Computed values

LAK on r2SCAN geometries predicts that a Zn atom (bonded to 4 O at 1.91 to 2.04 Å) (the higher in coupling of 2 such) in amorphous indium gallium zinc oxide with an atomic ratio of In:Ga:Zn = 1:1:4 (no defects, quench #3) (remark: such values missed their lab check; a learned potential made the glass) has a quadrupole coupling C_Q of ⁶⁷Zn of 19.9 MHz. LAK on r2SCAN geometries gives a Zn atom (bonded to 5 O; 3.05 Å from the defect) at interstitial H (charge +1; as a hydroxyl; nearest metals Zn at 2.2 Å, Zn at 2.3 Å, In at 2.7 Å, In at 2.8 Å and Zn at 2.9 Å) in amorphous indium zinc oxide with an atomic In:Zn ratio of 1:3 (remark: such values missed their lab check; a learned potential made the glass; the sign means little, as η is near 1) a quadrupole coupling C_Q of ⁶⁷Zn of 28.3 MHz. LAK on r2SCAN geometries predicts that a Zn atom (bonded to 4 O; 2.91 Å from the defect) at interstitial H (charge -1; as a hydroxyl; nearest metals Ga at 2.5 Å, Ga at 2.5 Å, Zn at 2.9 Å, Ga at 3.0 Å and Ga at 3.2 Å) in amorphous gallium zinc oxide with an atomic Ga:Zn ratio of 2:1 (remark: such values missed their lab check; a learned potential made the glass; metals trap two of the electrons, and in HSE06 such forms are almost never as stable as charge +1; includes a lasting rearrangement of the glass) has a quadrupole coupling C_Q of ⁶⁷Zn of -35.2 MHz. DFT-r2SCAN gives a Zn atom (bonded to 3 O; 2.37 Å from the defect) at interstitial H (charge +1; as a hydroxyl; nearest metals Zn at 2.4 Å, Zn at 2.4 Å, Zn at 2.4 Å, Zn at 2.5 Å and Zn at 2.5 Å) in amorphous In-Zn oxide (In:Zn = 1:5) (remark: such values missed their lab check; a learned potential made the glass) a quadrupole coupling C_Q of ⁶⁷Zn of 49.0 MHz and a field-gradient asymmetry η of 0.33.